{"compound": "Au3Ni4In2", "space_group": "C2/m, #12", "method": "SevenNet-l3i5 (machine-learned potential)", "lowest Γ-point phonon frequency excluding acoustic modes (imaginary reported as negative) [cm⁻¹]": 50.33}